DFT results

HSE06 gives a (110)-oriented CrY<sub>2</sub>O<sub>6</sub> surface [C2/c, no. 15] (terminated by O (out of 4 O) over O, Cr, O, 3 O (out of 4 O) and Y, from the bulk band edges) an E<sub>vac</sub> − E<sub>VBM</sub> of 8.9 eV.
r2SCAN gives a (001)-oriented SnAgMg<sub>2</sub> surface [P4/mmm, no. 123] (terminated by a half-occupied layer of Sn over Mg) a displacement of surface tin atoms away from the middle of the slab of -0.40 Å.
HSE06 predicts that a (001)-oriented NbGd<sub>3</sub>O<sub>7</sub> surface [Cmcm, no. 63] (terminated by Gd<sub>2</sub>O<sub>3</sub> over 2 O, from the bulk band edges) has an E<sub>vac</sub> − E<sub>VBM</sub> of 5.1 eV.
r2SCAN gives a vacancy on the oxygen sublattice complexed with barium substituting for hafnium in monoclinic HfO<sub>2</sub> [P2<sub>1</sub>/c, no. 14] a (0/1-) acceptor level above the valence band of 3.90 eV, a (1-/2-) double acceptor level above the valence band of 4.43 eV and a (2-/3-) triple acceptor level above the valence band of 4.72 eV.
r2SCAN predicts that a (010)-oriented AlGa<sub>3</sub> surface [Cmmm, no. 65] (terminated by a half-occupied layer of Ga over GaAl) has a mean surface energy γ of 0.58 J m-2 and an average isotropic surface stress (positive = tensile) of 1.9 N/m.
r2SCAN gives Si at infinite dilution in Ti<sub>3</sub>ZrN<sub>4</sub> [Pm-3m, no. 221] (remark: it replaces Zr) an enthalpy of solution at saturation of 1.47 eV and a change in volume on solute incorporation of -11.2 Å³ per solute atom.
r2SCAN gives BaAl<sub>2</sub>O<sub>7</sub>B<sub>2</sub> [R32, no. 155] a nearest-neighbour bond length d(B–O) of 1.37 Å, a nearest-neighbour bond length d(Al–O) of 1.68 Å and a nearest-neighbour bond length d(Ba–O) of 2.75 Å.
r2SCAN+rVV10 with HSE06 band edges predicts that F on Se's site in Rb2Sb2Se3S [P1] (site 1a at 0.8 0.63 0.46, in the growth that favours it most) has an E<sub>form</sub> at the VBM (q = +1) of -0.39 eV and an E<sub>form</sub> at the VBM (q = -1) of 2.37 eV.
r2SCAN predicts that a (010)-oriented ZnHg<sub>2</sub>S<sub>3</sub> surface [Cmc2<sub>1</sub>, no. 36] (terminated by S over Hg<sub>2</sub>ZnS<sub>2</sub>, from the bulk band edges) has an electron affinity of 5.3 eV.
r2SCAN+U+rVV10 gives MoInF<sub>6</sub> [C2/m, no. 12] a volume per atom of 14 A^3/atom.
r2SCAN+rVV10 with HSE06 band edges gives a mercury antisite on the indium site in In<sub>4</sub>HgP<sub>4</sub>S [R3m, no. 160] (Wyckoff site 3a, x = 0, y = 0, z = 0.6) a (0/1-) acceptor level above the valence band of 0.04 eV and a (0/1-) acceptor level below the conduction band of 1.13 eV.
DD-RSH-CAM predicts that a vacancy on the magnesium sublattice in BeMgSi<sub>2</sub>P<sub>4</sub> [I-4, no. 82] (remark: further charges may be stable) has a (4+/3+) transition level above the valence band of 0.36 eV, a (4+/3+) transition level below the conduction band of 1.73 eV, a (3+/2+) triple donor level above the valence band of 0.44 eV, a (3+/2+) triple donor level below the conduction band of 1.65 eV, a (2+/0) transition level above the valence band of 0.81 eV and a (2+/0) transition level below the conduction band of 1.28 eV.